Simulation summary

Al(N(CH3)2)(Me-amd)* → Al(N(CH3)2)* + Me-amd* on the Al/Rh-terminated RhAl(110) surface, Me-amd: N,N'-dimethylacetamidinate by r2SCAN+rVV10//rev-vdW-DF2 (remark: this method puts whole depositions too far uphill) → reaction energy for separately adsorbed reactants and products 0.54 eV
fragmentation of adsorbed SiF3CH3 into CH3 and SiF3 adspecies on Si-terminated CoSi2(111) by rev-vdW-DF2 (remark: not checked against measurements) → reaction energy for separately adsorbed reactants and products -0.48 eV
surface reaction SiHOCH(CH2N(CH3)2)(CH3)(ads) → dmap(ads) + SiH(ads) on Ni/Si-terminated NiSi(111), dmap: 1-dimethylamino-2-propoxide by rev-vdW-DF2 (remark: not checked against measurements; the surface itself rearranges) → reaction energy for separately adsorbed reactants and products -0.98 eV
α-cristobalite SiO2(101) with 4.9 single silanols per nm², reaction O-AlMe2* → O-Al(CH2)* + CH4 (hydrogen transfer between ligands; following O-H* + AlMe3 → O-AlMe2* + CH4; the grafted Al is bonded to one O and one OH of the surface), 1.63 nm² cell by ωB97M-V//r2SCAN+rVV10 (remark: not checked against measurements; other bonds change too) → E_rxn to fully separated products -0.84 eV, ΔE(ads. products), pre-desorption reaction energy -0.99 eV, E_des (product) 0.14 eV
TiN (100), bare, reaction HfCp2Cl2 → C10H9Cl2Hf* + H* (by C-H scission, with the H going to the surface's N; HfCp2Cl2 = dichlorobis(cyclopentadienyl)hafnium), A = 1.16 nm² per cell by optB88-vdW//r2SCAN+rVV10 (remark: not checked against measurements) → reaction energy from the separated reactants to the adsorbed products -0.65 eV
amorphous HfO2 with 6.7 OH per nm², reaction O-H* + TiCl4 → O-TiCl3* + HCl, 1.19 nm² cell by HSE06-D3(BJ)//r2SCAN+rVV10 (remark: not checked against measurements; one patch of a glass that a learned potential made) → reaction energy from the separated reactants to the adsorbed products -1.94 eV, overall reaction energy, separated reactants to separated products -1.65 eV, byproduct desorption energy, E_des 0.29 eV
surface reaction CH3C_ads → CH2C_ads + H_ads on single-crystal W(110) by r2SCAN+rVV10//rev-vdW-DF2 (remark: not checked against measurements) → reaction energy for separately adsorbed reactants and products -0.20 eV
surface reaction CH3_ads → CH2_ads + H_ads on single-crystal Co(0001) by rev-vdW-DF2 (remark: not checked against measurements) → reaction energy for separately adsorbed reactants and products 0.10 eV